{"compound": "monoclinic ZrO2", "space_group": "P21/c", "system": "Hf on Zr's site next to Y on Zr's site, charge -1, atom: Y with 7 O at 2.17 to 2.35 Å, part of the defect", "method": "PBEsol ΔSCF on r2SCAN geometries", "remark": "such values missed their lab check, which had only other elements", "Y 3d core-level binding energy shift relative to substitutional Y on the Zr site in charge state -1 [eV]": 0.02}
{"compound": "Cl-terminated Si(100)-(2×1) (one Cl per dimer atom)", "system": "C atom (in C13H17HfO; bonded to H, 2 C and Hf; one of 8 alike) of reacted Hf(MeCp)2Me(OMe) (split into C13H17ClHfO (with Cl from the slab, with no bond to the surface) and CH3 (on Si)), areal coverage of 0.42 per square nanometer", "method": "PBEsol ΔSCF on r2SCAN+rVV10 geometries", "remark": "not checked against measurements; other products may be lower", "core-level C 1s binding-energy shift (relative to C bonded to H, 2 C and Hf in gaseous Hf(MeCp)2Me(OMe), a mean over 8 such atoms) [eV]": -0.48}